formula & space group & system & theory & remark & result \\
\hline
BaSrHf2O6 & Imm2 & - & MS2 & - & mean electron mass 0.58 electron masses \\
Sc$_4$YN$_5$ & I4/mmm, No. 139 & - & DFT (PBEsol) & - & energy of formation -2.0 eV per atom \\
ZrHfPb$_2$O$_6$ & P4/mmm, No. 123 & 9 GPa & HSE06@PBE & - & theoretical smallest direct gap 3.500 eV \\
PbGe$_2$SiO$_8$ & P2, No. 3 & using the SnGe$_2$SiO$_8$ cell parameters & SCAN & doubtful & hole mass (harmonic mean over directions) 2.499 m_e \\
Cd4S2SeTe & Pm & - & DFT (PBEsol) & - & energy of formation -0.5 eV per atom \\
Hf$_2$As$_2$S & P$\bar{3}$m1, No. 164 & - & DFT (PBEsol) & - & energy of formation -0.8 eV per atom \\
Cu2Au & P63/mmc & at 6 GPa & DFT (PBEsol) & doubtful & density 13.63 g/cm³ \\
PtRuMn$_6$N$_2$ & P4/mmm, No. 123 & - & DFT-LDA & doubtful & density of states within about 0.2 eV of the Fermi level 0.891 states/eV per atom; spin polarisation near the Fermi level 18.81 %; largest spin moment on one atom 2.713 μB \\